First-principles data

Compound & Theory & Remark & Result \\
\hline
reaction Al(EtCp)Cl2* → AlCl2* + (EtCp)* on Al/Ni-terminated NiAl(110) & harmonic transition-state theory on r2SCAN+rVV10//rev-vdW-DF2 & the same calculation in rev-vdW-DF2 missed its lab check on barriers; the saddle has no imaginary mode on a rigid slab & 200 °C forward rate constant, log10(k/s⁻¹) 10.7; 300 °C forward rate constant, log10(k/s⁻¹) 11.0; 400 °C forward rate constant, log10(k/s⁻¹) 11.2; base-10 logarithm of the per-site reverse rate constant in s⁻¹ at 300 °C and unit coverages 9.1; base-10 logarithm of the reactive sticking coefficient at 300 °C 0.0 \\
the reaction AlBr* → Al* + Br* on Mo(111) & harmonic transition-state theory on RPBE//rev-vdW-DF2 & - & 200 °C forward rate constant, log10(k/s⁻¹) 11.6; 300 °C forward rate constant, log10(k/s⁻¹) 11.7; 400 °C forward rate constant, log10(k/s⁻¹) 11.8; base-10 logarithm of the per-site reverse rate constant in s⁻¹ at 300 °C and unit coverages 8.3; base-10 logarithm of the reactive sticking coefficient at 300 °C 0.0 \\
RhF(a) → Rh(a) + F(a) dissociation step on the Rh(111) facet & harmonic transition-state theory on optB88-vdW//rev-vdW-DF2 & the same calculation in rev-vdW-DF2 missed its lab check on barriers & 200 °C forward rate constant, log10(k/s⁻¹) 5.3; 300 °C forward rate constant, log10(k/s⁻¹) 6.6; 400 °C forward rate constant, log10(k/s⁻¹) 7.5; base-10 logarithm of the per-site reverse rate constant in s⁻¹ at 300 °C and unit coverages 12.0 \\
elementary step CH$_3$C(CH$_3$)N* → CH$_3$C(CH$_2$)N* + H* on the N-terminated (10$\bar{1}$1) surface of ε-phase TaN & harmonic transition-state theory on RPBE//rev-vdW-DF2 & - & 200 °C forward rate constant, log10(k/s⁻¹) 5.0; 300 °C forward rate constant, log10(k/s⁻¹) 6.3; 400 °C forward rate constant, log10(k/s⁻¹) 7.3; base-10 logarithm of the per-site reverse rate constant in s⁻¹ at 300 °C and unit coverages 0.5 \\
the reaction CpH* → (Cp)* + H* on W(110) & harmonic transition-state theory on optB88-vdW//rev-vdW-DF2 & the same calculation in rev-vdW-DF2 missed its lab check on barriers & 200 °C forward rate constant, log10(k/s⁻¹) 10.8; 300 °C forward rate constant, log10(k/s⁻¹) 11.2; 400 °C forward rate constant, log10(k/s⁻¹) 11.5; base-10 logarithm of the per-site reverse rate constant in s⁻¹ at 300 °C and unit coverages 5.3; base-10 logarithm of the reactive sticking coefficient at 300 °C 0.0 \\
the reaction MoOBr4* → MoOBr3* + Br* on Si-terminated tetragonal MoSi2(112) & harmonic transition-state theory on RPBE//rev-vdW-DF2 & the surface itself rearranges; further bonds break past the saddle & 200 °C forward rate constant, log10(k/s⁻¹) 11.5; 300 °C forward rate constant, log10(k/s⁻¹) 11.8; 400 °C forward rate constant, log10(k/s⁻¹) 11.9 \\
the reaction Ti(NH3)Br3* → Ti(NH3)Br2* + Br* on N/Ti-terminated TiN(100) & harmonic transition-state theory on optB88-vdW//rev-vdW-DF2 & the same calculation in rev-vdW-DF2 missed its lab check on barriers & 200 °C forward rate constant, log10(k/s⁻¹) 5.1; 300 °C forward rate constant, log10(k/s⁻¹) 6.6; 400 °C forward rate constant, log10(k/s⁻¹) 7.6; base-10 logarithm of the per-site reverse rate constant in s⁻¹ at 300 °C and unit coverages 11.3 \\
reaction Ir(EtCp)* + O* → Ir* + cyclo[C(CH2CH3)(O)CHCHCHCH]* on Ir(211) & harmonic transition-state theory on optB88-vdW//rev-vdW-DF2 & the same calculation in rev-vdW-DF2 missed its lab check on barriers; the saddle is only one stage's, and another may be higher; DFT didn't follow the whole path & log10 of the forward rate constant in site⁻¹ s⁻¹ at 200 °C and unit coverages -17.1; log10 of the forward rate constant in site⁻¹ s⁻¹ at 300 °C and unit coverages -12.0; log10 of the forward rate constant in site⁻¹ s⁻¹ at 400 °C and unit coverages -8.5; base-10 logarithm of the per-site reverse rate constant in s⁻¹ at 300 °C and unit coverages -2.7 \\